First-principles data

With SevenNet-0 (machine-learned potential), we obtain for BaPbCl4 (barium lead chloride) (P4/mmm) an E_f of -1.96 eV per atom. Calculations on K2Na2SnO4 (potassium sodium tin oxide) (C2/m) with DFT (PBEsol) (remark: doubtful) yield a directional harmonic mean hole mass ⟨1/mh*⟩⁻¹ of 1.380 m_e. Calculations on ordered LaMn2Al1.5Ga0.5C (I4mm) with MACE-MPA-0 (machine-learned potential) yield a bulk modulus B of 105 GPa. With DFT (PBEsol), we obtain for ordered Ga0.5Al0.5P0.25As0.75 (Fmm2) (ε_biax = +1.5% in the (001) plane) (remark: doubtful) a total (electronic + ionic) dielectric constant of 13.3. With rev-vdW-DF2, we obtain for intermetallic SrScIn (P4/nmm) an average volume per atom of 32.0 Å^3/atom. With r2SCAN meta-GGA, we obtain for W5Ag (Cmmm) an average volume per atom of 16.2 Å^3/atom. With DFT (PBEsol), we obtain for Mg4AsSe2Cl (I4/mmm) an average volume per atom of 20.3 Å^3/atom. Calculations on Sc2SnAs (scandium tin arsenide) (R-3m) with HSE06 hybrid DFT (remark: doubtful: it includes the strain energy of another functional's geometry) yield an E_f of -1.09 eV per atom.